Calculated properties

We ran HSE06 hybrid DFT on an ultrathin sheet of ordered InTe0.5Se0.5 (remark: doubtful) and found that its electron affinity is 3.79 eV. When Rb2ZrF6 (space group P-3m1) is calculated with DFT (PBEsol), the formation energy is -3.42 eV per atom.